Calculated properties

When the (10-10) surface of Cu5In [P-62m] (4.0 Å film) is calculated with r²SCAN, the mean distance to the nearest neighbour is 2.491 Å, the distance between the film's outermost nuclei is 2.478 Å and the shortest distance between two atoms is 2.463 Å.
When BeZnMg6S8 [Amm2] is calculated with HSE06, the formation energy is -1.40 eV/atom.